{"formula": "Ga vacancy near the Si3N4/Al0.25Ga0.75N interface, polar faces", "case": "at 5.8 Å into Al0.25Ga0.75N off interface 1, the Al0.25Ga0.75N (0001) metal-polar face bordering Si3N4, with bonds to 4 N", "xc": "HSE06", "remark": "one site in one model; the defect moves or rebonds away from this site; this method missed its lab check", "optical (vertical) defect level for charge +4 → +3, referenced to the valence band edge of Al0.25Ga0.75N [eV]": 0.77, "lattice relaxation energy following the vertical +4 → +3 transition [eV]": 0.75, "ΔQ (+4/+3) [amu^½ Å]": 1.8}